DFT results

formula & symmetry & system & theory & remark & workfunction [eV] & lab value \\
\hline
Ga$_3$Nb$_4$Ta(101) slab & #140 & t$_{film}$ = 6.8 Å & r2SCAN & - & 3.88 & - \\
Ga$_3$Nb$_5$(101) slab & #140 & t$_{film}$ = 11.3 Å & r²SCAN+SOC & - & 4.01 & - \\
Al$_2$Co$_3$Mo$_3$(10$\bar{1}$0) slab & #155 & t$_{film}$ = 4.0 Å & optB88-vdW & - & 4.18 & - \\
BaPdInSn2 & - & (100) film, about 10 Å thick (on the ordered crystal's own axes), with Cd for the outermost In & PBEsol & - & 3.64 & - \\
Ag$_3$Te(10$\bar{1}$1) slab & #194 & t$_{film}$ = 10.6 Å & OFR2 & - & 4.49 & - \\
NiSiTa(10$\bar{1}$0) slab & #189 & t$_{film}$ = 5.3 Å & PBEsol & - & 4.08 & - \\
GeLa$_3$S$_2$(001) slab & #71 & t$_{film}$ = 6.3 Å & rMS-RPBEl & - & 1.98 & - \\
HfTiAuCu & P4mm & (110) surface, 6.9 Å film & PBEsol & - & 4.33 & - \\
Al$_3$Fe$_4$ & - & (001) slab, film thickness ~10 Å, {100}-oriented with respect to the parent cubic axes, In in place of the outermost Al & LDA & - & 4.29 & - \\
Mn$_5$Nb$_4$V(101) slab & #123 & t$_{film}$ = 8.8 Å & HSE06 & - & 3.68 & - \\
Co$_4$CuSc$_5$(110) slab & #123 & t$_{film}$ = 8.7 Å & r²SCAN+rVV10 & - & 3.95 & - \\
lanthanum platinum borocarbide(100) slab & #139 & t$_{film}$ = 7.7 Å & HSE06 & - & 4.04 & - \\
AlGa$_2$Pd$_2$ & - & (10$\bar{1}$0) slab, ca. 11 Å thick, in the ordered crystal's own setting & HSE06 & - & 4.64 & - \\
Fe$_{13}$Si$_2$(001) slab & #12 & t$_{film}$ = 14.0 Å & r2SCAN & - & 3.90 & - \\
BaGa$_2$Pt(11$\bar{2}$0) slab & #166 & t$_{film}$ = 6.4 Å & HSE06 & - & 3.33 & - \\
Cu$_2$IrMg$_4$ & - & (0001) slab, ca. 14 Å thick, in the ordered crystal's own setting & r2SCAN & - & 3.39 & - \\
GeO$_4$Rh(100) slab & #65 & t$_{film}$ = 12.6 Å & r2SCAN & - & 6.80 & - \\
monoclinic AuCoHf2(001) surface & No. 11 & 12.2 Å thick & HSE06 & - & 3.08 & - \\
PtTa$_5$(100) slab & #12 & t$_{film}$ = 14.4 Å & PBEsol & - & 4.27 & - \\
Pb$_2$Pt(100) slab & #140 & t$_{film}$ = 13.9 Å & r²SCAN+SOC & - & 3.73 & - \\
Br$_2$OY$_2$ & - & neutral Y vacancy (13-fold site) in a sheet, periodic cell with 20 atoms & r2SCAN & doubtful & 4.23 & - \\
AlCuMnPt & - & (110) slab, t ≈ 11 Å, outermost Al atoms replaced with In & PBEsol & - & 4.50 & - \\
tin monotelluride(10$\bar{1}$0) slab & #194 & t$_{film}$ = 11.2 Å & mBEEF & - & 4.54 & SnTe (cubic, Fm-3m): work function 5.4 eV (298 K) \\
AsTiZr(100) slab & #139 & t$_{film}$ = 5.6 Å & HISS & - & 3.67 & - \\